DFT results

Crystal & Symmetry & Theory & Result \\
\hline
trigonal CaScNi2P2 & P-3m1, No. 164 & DFT (r2SCAN) & nearest neighbours (Ni–P) 2.20 Å; nearest neighbours (Sc–Ni) 2.80 Å; nearest neighbours (Ca–P) 3.03 Å \\
hexagonal Mg3Ni2CuIn3 & P-62m, No. 189 & DFT (r2SCAN) & electrons per atom (filled shells, Ni 3d) 9.0; band centre from the Fermi level (filled shells, Ni 3d) -1.56 eV; electrons per atom (filled shells, Cu 3d) 9.8; band centre from the Fermi level (filled shells, Cu 3d) -3.51 eV; electrons per atom (filled shells, In 5s) 1.4; band centre from the Fermi level (filled shells, In 5s) -5.97 eV \\